First-principles data

gas-phase reaction Ti(OtBu)4 + HF → TiF(OtBu)3 + tBuOH by transition-state theory on r2SCAN-D4//PBE0-D3(BJ) (remark: not checked against measurements; the reactants first form a complex; the barrier from the reactants' complex may be much higher) => log10 k_eff (s⁻¹) per molecule at 100 Pa co-reactant pressure and 200 °C 5.3, log10 k_eff (s⁻¹) per molecule at 100 Pa co-reactant pressure and 300 °C 4.7, log10 k_eff (s⁻¹) per molecule at 100 Pa co-reactant pressure and 400 °C 4.2
gas-phase electron-impact dissociative ionization GeHCl2 + e⁻ → H⁺ + GeCl2 + 2e⁻ by PBE0-D3(BJ)//ωB97X-D3(BJ) (remark: not checked against measurements) => 0 K thermochemical limit for the reaction 14.93 eV
amorphous In-Zn-O with In:Zn = 1:5, O atom (neighbours Zn at 1.88 Å (which has 4 O), Zn at 1.93 Å (4 O), In at 2.07 Å (5 O); 3.32 Å from the defect) at an O vacancy (charge 0; the missing O was bonded to 3 In; nearest metals In at 1.8 Å, In at 1.9 Å, In at 2.3 Å, Zn at 3.1 Å and Zn at 3.2 Å) by LAK on r2SCAN geometries (remark: such values missed their lab check; a learned potential made the glass) => ¹⁷O quadrupole coupling constant (C_Q) 3.78 MHz, η (EFG) 0.62
Sr2TiO4 in the Ruddlesden-Popper structure, (001) film clamped to the lattice of SrRuO3, space group I4/mmm by r2SCAN+rVV10 (remark: not checked against measurements) => O-projected weight of the valence band edge 0.98, titanium character of the conduction-band-edge states 0.95
an isolated pair of neutral Zn and Ir atoms, lowest electronic state found by scalar-relativistic r2SCAN => highest occupied one-electron energy level at an internuclear separation of 0.35 Å -1.76 eV, highest occupied one-electron energy level at an internuclear separation of 0.4 Å -1.88 eV, highest occupied one-electron energy level at an internuclear separation of 0.45 Å -2.22 eV, highest occupied one-electron energy level at an internuclear separation of 0.5 Å -3.49 eV, highest occupied one-electron energy level at an internuclear separation of 0.6 Å -5.54 eV, highest occupied one-electron energy level at an internuclear separation of 0.7 Å -5.32 eV
SiH4 on the clean Ti-terminated TiN(111) surface, coverage 1.08 per nm², reacted: split into SiH2 (on Ti) and 2 × H (on Ti), 2 Si-H bonds opened by RPBE (remark: the slab's magnetism is unchecked) => length of the shortest adsorbate-to-surface Si-Ti bond 2.47 Å
O(Hf)3 dangling-bond defect near the a-HfO2/ML-WS2 interface, 1.5 Å into the amorphous HfO2 from interface 2 by HISS (remark: one site in one model; a metastable level in HSE06; the defect moves or rebonds away from this site; the same calculation in HSE06 missed its lab check) => ε(+1/0) − E_VBM (monolayer WS2) 0.45 eV
Si2ON2 (space group No. 36), F(O) center by HSE06 (remark: the carriers may be the host's own; a charge may not be stable; a further charge may be stable; this method missed its lab check) => lowest charge state that is stable -1 e
C (space group Fd-3m), interstitial B, neutral, 1 unpaired electron by HSE06 (remark: from a small supercell, whose images affect the defect strongly) => 4th shortest B–C interatomic distance 1.64 Å, spring constant along the line from boron to the 4th closest carbon atom 9.1 eV/Å²
isolated neutral Be–Xe diatomic system, lowest electronic state found by scalar-relativistic r2SCAN => highest occupied one-electron energy level at an internuclear separation of 0.9 Å -2.52 eV, highest occupied one-electron energy level at an internuclear separation of 1 Å -2.47 eV, highest occupied one-electron energy level at an internuclear separation of 1.1 Å -2.43 eV, highest occupied one-electron energy level at an internuclear separation of 1.2 Å -3.21 eV, highest occupied one-electron energy level at an internuclear separation of 1.3 Å -3.23 eV, highest occupied one-electron energy level at an internuclear separation of 1.4 Å -3.24 eV
polar orthorhombic (Pca21) ZrO2 with Al on 6.25% of the cation sites and compensating vacancies on 1.56% of the O sites, stress-free, one quasi-random Zr30Al2O63 cell, uniform polarization reversal with the polar and spacer layers swapping roles by r2SCAN (remark: the same calculation in r2SCAN+rVV10 missed its lab check; real films switch at far lower fields) => forward-switching intrinsic E_c, from the steepest gradient of the energy–polarization path 4.6 MV/cm, intrinsic coercive field for backward switching, from the steepest slope of the energy path 2.0 MV/cm
breakup of surface-bound Ta(CH3O)N into surface-bound Ta(CH3O) and N fragments on (10-11)-oriented, N-terminated epsilon-phase TaN by harmonic transition-state theory on RPBE//rev-vdW-DF2 (remark: the saddle has no imaginary mode on a rigid slab) => log10 of the forward rate constant in s⁻¹ at 200 °C -0.7, log10 of the forward rate constant in s⁻¹ at 300 °C 1.6, log10 of the forward rate constant in s⁻¹ at 400 °C 3.3, log10 k_b (s⁻¹ per site, unit coverages) at 300 °C 8.6